ZrO2 (Pca21), Ce on Zr's site; r2SCAN with HSE06 band edges (remark: less sure for a partly filled d or f shell; the carriers may be the host's own; a charge may not be stable; the host's gap may be too narrow; not checked against measurements); (2+/0) transition level above the valence band 0.58 eV; (2+/0) transition level below the conduction band 4.92 eV
a vacancy of N in free-standing monolayer ZrNCl (β); dielectric-dependent range-separated hybrid r2SCAN (remark: a shallow level, mostly set by the cell's size; depends on the cell's size; such values missed their lab check); (+/0) donor level above the valence band 3.09 eV; (+/0) donor level below the conduction band 0.79 eV; defect level ε(+1/0) with respect to the vacuum level -4.88 eV
single Mo atom adsorbed on a free-standing 2H-MoS2 monolayer at +2% biaxial strain; r2SCAN+rVV10 (remark: the same atoms are lower as another defect; such values missed their lab check); (+/0) donor level above the valence band 0.82 eV; (+/0) donor level below the conduction band 0.47 eV; defect level ε(+1/0) with respect to the vacuum level -5.19 eV; (0/−) acceptor level above the valence band 1.31 eV; (0/−) acceptor level below the conduction band -0.02 eV; defect level ε(0/-1) with respect to the vacuum level -4.70 eV
hexagonal La2O3 (P-3m1), Mo on La's site; r2SCAN with HSE06 band edges (remark: less sure for a partly filled d or f shell; r2SCAN misplaces the host's 4f levels; the host's gap may be too narrow); (3+/2+) triple donor level above the valence band 2.55 eV; (3+/2+) triple donor level below the conduction band 2.73 eV; (2+/+) double donor level above the valence band 3.16 eV; (2+/+) double donor level below the conduction band 2.13 eV; (+/−) transition level above the valence band 3.79 eV; (+/−) transition level below the conduction band 1.50 eV
interstitial Se inside the layer in free-standing monolayer InSe; rev-vdW-DF2 (remark: such values missed their lab check); (2+/+) double donor level above the valence band -0.53 eV; (2+/+) double donor level below the conduction band 1.99 eV; defect level ε(+2/+1) with respect to the vacuum level -6.69 eV
Al adatom on freestanding monolayer 1T-HfSe2; r2SCAN+rVV10 (remark: such values missed their lab check); (2+/+) double donor level above the valence band -0.02 eV; (2+/+) double donor level below the conduction band 0.98 eV; defect level ε(+2/+1) with respect to the vacuum level -5.92 eV
single S atom adsorbed on a suspended 2H-WSe2 monolayer; r2SCAN+rVV10 (remark: the carrier is lower when delocalised; the same atoms are lower as another defect; such values missed their lab check); (0/−) acceptor level above the valence band 2.04 eV; (0/−) acceptor level below the conduction band -0.33 eV; defect level ε(0/-1) with respect to the vacuum level -3.31 eV
Hf_Zr in free-standing monolayer 1T-ZrS2; r2SCAN+rVV10+SOC (remark: such values missed their lab check); (2+/0) transition level above the valence band -0.49 eV; (2+/0) transition level below the conduction band 1.99 eV; defect level ε(+2/0) with respect to the vacuum level -7.25 eV